Computed values

At the HSE06 on r²SCAN geometries level, a Zn atom (bonded to 4 O and 1 H; to 4 O without the defect; 1.88 Å from the defect) at an O vacancy holding one H (charge -1; as H on metal; the missing O was bonded to 1 In, 1 Ga and 1 Zn; nearest metals Ga at 1.8 Å, Zn at 2.1 Å, In at 2.6 Å, Zn at 2.7 Å and Zn at 3.3 Å) in amorphous-phase InGaZnO<sub>4</sub> (remark: such values missed their lab check; a learned potential made the glass; it may ionize in a larger cell; metals trap two of the electrons, and in HSE06 such forms are almost never as stable as charge +1; includes a lasting rearrangement of the glass) shows a ⁶⁷Zn quadrupolar coupling constant C_Q of 31.6 MHz.